DFT results

Q: What does HSE06-D3(BJ)//r2SCAN+rVV10 give for the reaction Si-H* + B2H6 → Si-B2H5* + H2 (ligand exchange on a hydrogen-ended surface) on H-covered Si(100)-(2×1) at 1 ML (one H per dimer atom) (1.18 nm² cell) (remark: not checked against measurements; other bonds change too)?
A: The activation energy from the adsorbed state is 1.31 eV, the ΔETS with reactants at infinite separation as reference is 1.05 eV, the reverse reaction barrier relative to the adsorbed product state is 1.17 eV and the overall reaction barrier, maximum energy rise from any state to a subsequent state, including product desorption is 1.31 eV.

Q: What does r2SCAN on r2SCAN+rVV10 geometries give for the reaction Ta-O + H2 → Ta-H + H-O of one molecule with one Ta-O bond in amorphous phase of Ta2O5 (at the bond with the lowest transition state found) (remark: barely checked against measurements; a learned potential made the glass; probably about 0.2 eV too low, to judge by coupled cluster on molecules; the search is unsure in glasses with a metal; reducing the cations instead may be far more favourable; the attacked bond doesn't fully break)?
A: The Ea (from the molecule's lowest state next to the bond) is 0.74 eV.

Task: estimate the rev-vdW-DF2//r2SCAN+rVV10 result for the reaction MoO2Br2 → MoO2Br* + Br* (with one of the surface's OH pulled off it and onto the Mo) on Cu2O(100) with 5.6 bridging OH per nm² (a model of copper's native oxide) (1.43 nm² cell) (remark: r2SCAN+rVV10 missed its lab check on barriers; an electron probably moves on adsorption; its electronic state is in doubt).
Answer: activation barrier from the adsorbed state 0.34 eV

Q: What does rev-vdW-DF2//r2SCAN+rVV10 give for the reaction aniline → NHPh* + H* (by N-H scission, on the surface's metal atoms) on W(110) with a (2×1) overlayer of 0.5 ML O in threefold hollow sites (1.13 nm² cell) (remark: r2SCAN+rVV10 missed its lab check on barriers)?
A: The activation barrier from the adsorbed state is 1.09 eV and the ΔE‡ relative to the separated reactants is -0.09 eV.

Q: What does PBE0-D3(BJ) on r2SCAN+rVV10 geometries give for the reaction Mg-O + H2O → Mg-OH + H-O of one molecule with one Mg-O bond in amorphous MgSiO3 (at one 1.91 Å bond picked for a low transition state, with the attacked Mg bonded to 5 O, and the leaving O to 1 Si and 2 Mg at angles of 88° and 170° to the bond) (remark: barely checked against measurements; a learned potential made the glass; other bonds change too; probably about 0.2 eV too low, to judge by coupled cluster on molecules; the search is unsure in glasses with a metal; includes the molecule's move from another atom, where it may react more easily; the attacked bond doesn't fully break)?
A: The Ea (from the molecule's lowest state next to the bond) is 0.61 eV.

Q: What does r2SCAN+rVV10 give for the reaction SnCl4 → SnCl3* + Cl* on amorphous HfO2 with 6.7 OH per nm² (1.19 nm² cell) (remark: this method missed its lab check on barriers; one patch of a glass that a learned potential made)?
A: The activation barrier from the adsorbed state is 0.88 eV and the ΔE‡ relative to the separated reactants is -1.36 eV.

Task: estimate the r2SCAN+rVV10 result for the reaction SiCl3* + H* → SiCl2* + HCl(g) (elimination from an adsorbed fragment; the group's Cl leaves with the other site's H, and its Si atom bonds to that site) at the two atoms of one dimer (Ge-SiCl3 and Ge-H) on H/Si(001)-(2×1), H-covered everywhere but the reaction site (2.36 nm² cell) (remark: not checked against measurements).
Answer: activation energy Ea 2.89 eV and reverse reaction barrier relative to the adsorbed product state 0.99 eV

Q: What does rev-vdW-DF2//r2SCAN+rVV10 give for the reaction CH3S* → CH3* + S* at a full inhibitor layer of methanethiol (bound by MeSH → CH3S* + ½ H2; 6.3 per nm²) on bare Ru(0001) (1.57 nm² cell) (remark: r2SCAN+rVV10 missed its lab check on layers' densities and losses)?
A: The reaction barrier is 0.61 eV.